Computed values

r2SCAN+rVV10 gives a neutral Sb vacancy (7-fold site) in Ba7Sb4O (space group C2/m) (36-atom cell) a net spin magnetic moment per cell of 0.972 μB and a maximum spin magnetic moment on a single atom of 0.050 μB.
DFT-PBEsol predicts that tetragonal Ir5Mo4V (space group No. 123) has a N(E) within ~0.2 eV of E_F of 0.698 states/eV per atom, an isotropic shear modulus μ (Hill approximation) of 180.2 GPa, a Hill Young's modulus E_H of 457.8 GPa, an elastic modulus C11 of 658.7 GPa, an elastic modulus C12 of 92.94 GPa and an elastic modulus C13 of 238.9 GPa.
DFT-HSE06 predicts that a sheet of Cu2MoSe4 (space group I-42m) (4 layers) has an E_vac − E_VBM of 5.86 eV.
DFT-PBEsol gives Mo substituting for Ru (site 1 of 2) in rhombohedral Ba4LaO12Ru3 (space group No. 166) (1/6 substitution) (remark: not the ground state) a N(E) within ~0.4 eV of E_F of 0.416 states/eV per atom, a spin polarization near the Fermi level of -34.96 %, a net spin magnetic moment per cell of 6.059 μB and a maximum spin magnetic moment on a single atom of 0.960 μB.
DFT-HSE06 predicts that a neutral Ag-on-Cu antisite (site 1 of 2) in AgCu4F8 (space group C2/m) (26-atom cell, from the pure elements) (remark: doubtful: it includes the strain energy of another functional's geometry) has a formation energy E_f of 0.33 eV.
DFT-HSE06 predicts that a (001)-oriented surface of monoclinic AlN7Sc6 (space group No. 12) (film 13.8 angstroms in thickness) has an EA of 2.68 eV.
DFT (LDA) gives tetragonal GeNi3S4 (space group No. 121) a N(E) within ~0.4 eV of E_F of 0.742 states/eV per atom.
DFT-PBEsol gives a (100)-oriented surface of monoclinic CoNi5Rh4 (space group No. 12) (film 19.1 angstroms in thickness) a N(E) within ~0.2 eV of E_F of 1.632 states/eV per atom, a spin polarization near the Fermi level of -18.44 % and a maximum spin magnetic moment on a single atom of 1.806 μB.
r2SCAN+rVV10 predicts that trigonal AlAs4Ga7P4 (space group No. 156) (remark: doubtful: it includes the strain energy of another functional's geometry) has a formation enthalpy of -0.47 eV per atom.
DFT-HSE06 gives TiGeO4 (space group C2/m) a calculated electronic band gap of 4.54 eV.
mBEEF predicts that Pt substituting for Au in hexagonal Au2GaSr (space group No. 194) (1/16 substitution) (remark: doubtful: it includes the strain energy of another functional's geometry) has a substitution energy E_sub of -0.36 eV.
DFT-PBEsol gives monoclinic Co2Mn3Ni5Pt2 (space group No. 6) a N(E) within ~0.4 eV of E_F of 1.273 states/eV per atom, a spin polarization near the Fermi level of 18.45 % and a maximum spin magnetic moment on a single atom of 2.968 μB.
DFT (LDA) gives the (101) surface of Ti5Ru4Zn (space group P4/mmm) (9.0 Å film) a N(E) within ~0.2 eV of E_F of 0.637 states/eV per atom.
DFT-r2SCAN gives a neutral H interstitial in La5Zn3 (space group P4/mmm) (32-atom cell) a maximum displacement of a host atom from its unrelaxed position of 0.094 Å.
optB88-vdW predicts that a neutral Ta vacancy in ScTaRuIr (space group F-43m) (32-atom cell, from the pure elements) (remark: doubtful: it includes the strain energy of another functional's geometry) has a formation energy E_f of 0.88 eV.
HISS predicts that a (010)-oriented surface of orthorhombic HfNiSi3 (space group No. 65) (film 10.1 angstroms in thickness) has a N(E) within ~0.2 eV of E_F of 0.339 states/eV per atom.
PET-MAD-S 1.6 (machine-learned potential) gives a neutral In-on-As antisite (site 2 of 2) in monoclinic As2In6N3P (space group No. 8) (supercell size: 36 atoms, reference: pure elements) a formation energy E_f of 2.00 eV.
DFT-r2SCAN gives a (100)-oriented surface of tetragonal Cd3Mg2Se2Te3 (space group No. 119) (film 4.5 angstroms in thickness) an E_vac − E_VBM of 5.91 eV.
DFT (LDA) predicts that orthorhombic Al6Co4Cu4IrPt (space group No. 42) has a calculated electronic band gap of 0.00 eV.
r2SCAN+rVV10 gives a neutral Ni-on-Pt antisite (next to 3 In, 4 La, 1 Ni and 3 Pt) in La2Pt3NiIn2 (space group P3m1) (32-atom cell, from the pure elements) a formation energy E_f of 1.34 eV.
DFT-PBEsol gives a neutral Bi-site vacancy (12-fold site) in tetragonal Ba5Bi2O2 (space group No. 123) (supercell of 36 atoms) a calculated largest E_g near the Fermi energy of 0.239 eV and a calculated HOMO-LUMO energy gap ΔE_HL of 0.000 eV.
DFT (LDA) predicts that Y substituting for Pd in trigonal In3Pd2 (space group No. 164) (with 16.7% yttrium) has a N(E) within ~0.4 eV of E_F of 0.401 states/eV per atom.
DFT-HSE06 predicts that tetragonal BeNaSb (space group No. 129) has a lattice constant a of 4.187 Å, a c of 7.285 Å, a ρ of 3.997 g cm⁻³, an average nearest-neighbor distance ⟨d_NN⟩ of 2.753 Å and a mean interatomic distance between sodium and its 9 nearest neighbouring atoms of 3.228 Å. Measurements on BeNaSb (Ni2In type, P63/mmc) find a density of 3.71 g/cm³ (directly measured density).
DFT-PBEsol predicts that the (101) surface of U2BiN2 (space group I4/mmm) (3.7 Å film) has a N(E) within ~0.2 eV of E_F of 2.369 states/eV per atom, a spin polarization near the Fermi level of 95.38 % and a maximum spin magnetic moment on a single atom of 1.203 μB.
DFT-HSE06 predicts that Se substituting for Cl in a sheet of ordered In0.5Al0.5Cl3 (1/24 substitution) has a calculated largest E_g near the Fermi energy of 2.332 eV, a calculated HOMO-LUMO energy gap ΔE_HL of 2.332 eV, a net spin magnetic moment per cell of 1 μB and a maximum spin magnetic moment on a single atom of 0.644 μB.
PET-MAD-S 1.6+D3(BJ) (machine-learned potential) predicts that monoclinic AsGaIn6P2Sb4 (space group No. 8) has a bulk elastic modulus of 51 GPa.
DFT-PBEsol predicts that GeSiO4 (space group Cc) has a formation enthalpy of -2.27 eV per atom.
SevenNet-0 (machine-learned potential) predicts that a (0001)-oriented surface of trigonal Al2Mg3Pd4 (space group No. 164) (film 8.4 angstroms in thickness) has a surface energy γ of 0.75 J/m^2.
EV93 gives H substituting for O (2-fold site) in palmierite-type strontium orthovanadate (1/16 substitution) a net spin magnetic moment per cell of 1.002 μB and a maximum spin magnetic moment on a single atom of 0.834 μB.
DFT-PBEsol gives rhombohedral AsNTi2 (space group No. 160) (remark: without LO-TO splitting) a highest-frequency Γ mode without LO–TO splitting of 555 cm^-1.
DFT-HSE06 predicts that a (100)-oriented surface of tetragonal BaPt4Si4 (space group No. 87) (film 8.4 angstroms in thickness) has a work function Φ of 4.11 eV.
r2SCAN+SOC gives the (110) surface of Ba2MgBi2 (space group Cmc21) (9.6 Å film) (remark: doubtful: it includes the strain energy of another functional's geometry) a surface energy γ of 0.65 J/m^2.